First-principles data

| Compound | Space group | Theory | DOS effective mass md* of the conduction band [m_e] | Effective DOS Nc (T = 300 K) [cm^-3] | gap to the next-higher conduction band [eV] | mh* [m_e] | Density of states effective mass of holes [m_e] | Nv at 300 K [cm^-3] |
|---|---|---|---|---|---|---|---|---|
| Cs4PtTe | P4/mmm | DFT-r2SCAN | 0.45 | 7.7e+18 | 1.00 | 9.6 | 14 | 1.3e+21 |